Ag2CdIn2S5 [No. 4]
functional: a fit to the RPA's screening (on r2SCAN's bands)
inverse range of the screening: 1.22 Å⁻¹

KSnCl3 [No. 36]
functional: a fit to the RPA's screening (on r2SCAN's bands)
inverse range of the screening: 1.21 Å⁻¹

Bi2InS4Cl [No. 12]
functional: a fit to the RPA's screening (on r2SCAN's bands)
inverse range of the screening: 1.26 Å⁻¹

RbGeCl3 [No. 11]
functional: a fit to the RPA's screening (on r2SCAN's bands)
inverse range of the screening: 1.23 Å⁻¹